Simulation summary

formula; space group; system; method; work function [eV]
dihafnium nitride (Hf₂N); P4₂/mnm, tetragonal; (111) slab; r2SCAN+rVV10; 4.14
Zr₅Sn₃O; P6₃/mcm, hexagonal; (0001) slab; r²SCAN; 3.32
C15 YFe₂; Fd-3m, cubic; (311) slab; r2SCAN+rVV10; 3.36
CuCrO4; Cmcm; (011) surface; GGA-PBEsol; 6.97
Hf2InGa2; P4/mbm; (100) surface; r²SCAN; 4.29
InGaBi₂; P4/nmm, tetragonal; (101) slab; r2SCAN+rVV10; 4.18
HoCoSi; Pnma, orthorhombic; (101) slab, non-spin-polarized; r²SCAN; 2.91
Nd₂Bi; I4/mmm, tetragonal; (001) slab; r2SCAN+rVV10; 2.64
Zr₃Si; P4₂/n, tetragonal; (310) slab; r2SCAN+rVV10; 3.48
Fe₂Ir; Cmcm, orthorhombic; (001) slab; r²SCAN; 4.97
Y7In3O2; I4/mmm; (001) surface; r2SCAN+rVV10; 3.08
pentaniobium trisilicide (Nb₅Si₃); I4/mcm, tetragonal; (321) slab; r²SCAN; 4.11